First-principles data

DFT-PBE gives rock-salt RbBr [Fm-3m] (+3% biaxial strain in the (110) plane, other dimensions held) an effective mass of electrons of 0.40 m_0.
DFT-r2SCAN predicts that GaB3P4 [Cm] has an effective mass of electrons of 0.33 m_0.
DFT-PBE gives tetragonal TiPbO3 [P4mm] ((001)-plane biaxial strain: +2%, cell clamped out of plane) (remark: doubtful) an effective mass of electrons of 0.84 m_0.
DFT-r2SCAN gives Y3GeN3O2 [Fmm2] an effective mass of electrons of 0.73 m_0.
DFT-PBE gives ordered Zr0.5Ti0.5S2 [P4/nbm] (remark: doubtful: the gap is so narrow that the bands may be inverted) an effective mass of electrons of 0.77 m_0.
DFT-PBE predicts that NbLiO2 [P63/mmc] (biaxially strained by +2% in the (0001) plane) has an effective mass of electrons of 1.56 m_0.
mBJ gives H2ZnSO5 [P-1] (-3.6% biaxial strain in the (100) plane, other dimensions held) (remark: doubtful: the differences between the cells may be largely numerical noise or rounding) an effective mass of electrons of 0.56 m_0.
PBE+D3(BJ) predicts that ordered MoSe1.5Te0.5 [Pmm2] (remark: doubtful) has an effective mass of electrons of 0.77 m_0.
DFT-PBEsol gives In4YSc3N8 [P3m1] an effective mass of electrons of 0.19 m_0.
optB88-vdW predicts that GaB4As5 [Cm] has an effective mass of electrons of 0.30 m_0.
DFT-PBE gives Hf3ZrS7Se [Cm] an effective mass of electrons of 0.50 m_0.
DFT-PBE gives ordered FeTa0.5Nb0.5O4 [Imm2] (remark: not the ground state; doubtful) an effective mass of electrons of 1.90 m_0.
DFT-PBEsol predicts that θ-Al2O3 [C2/m] (-1% uniaxial strain along [001]) has an effective mass of electrons of 0.37 m_0.
DFT-PBE gives ordered Al0.5Ga0.5As0.5P0.5 [Pmm2] (biaxially strained by -1.2% in the (010) plane) an effective mass of electrons of 0.38 m_0.
DFT-PBE gives InTlSeTe [Ima2] (biaxially strained by -1% in the (010) plane) an effective mass of electrons of 0.43 m_0.
DFT-PBEsol predicts that ordered In0.25Ga0.375Al0.375N [Pm] (biaxially strained by -1% in the (100) plane) has an effective mass of electrons of 0.19 m_0.
r²SCAN+D3(BJ) predicts that ordered W0.5Mo0.5S0.75Te1.25 [Pm] (uniaxially strained by +1.5% along [100]) has an effective mass of electrons of 0.64 m_0.
PBE+D3(BJ) gives ordered In0.75Ga0.25Se [P3m1] (uniaxially strained by +1.5% along [1-100], zero transverse strain) (remark: doubtful: the gap is so narrow that the bands may be inverted) an effective mass of electrons of 0.06 m_0.
DFT-PBEsol predicts that ordered Mg0.4Cd0.6O [Imm2] has an effective mass of electrons of 0.17 m_0.
DFT-PBE gives Ti5SiN8 [F-43m] (biaxially strained by +2% in the (001) plane) an effective mass of electrons of 0.26 m_0.
r²SCAN+D3(BJ) predicts that ZrAl2SrO6 [P4/mmm] (at 6 GPa) has an effective mass of electrons of 0.63 m_0.
DFT-PBE predicts that SiO2 [C2] (+1.5% biaxial strain in the (001) plane, other dimensions held) has an effective mass of electrons of 0.58 m_0. Measurements on SiO2 (amorphous) find an electron mass of 0.5 m_e (film, tunnelling effective mass, thermally grown thin oxide, Fowler-Nordheim tunnelling).
PBE+D3(BJ) predicts that HfF2I2 [Cmmm] has an effective mass of electrons of 1.16 m_0.
GLLB-SC predicts that InNbC2 [P63mc] (-4.5% biaxial strain in the (0001) plane, other dimensions held) has an effective mass of electrons of 0.39 m_0.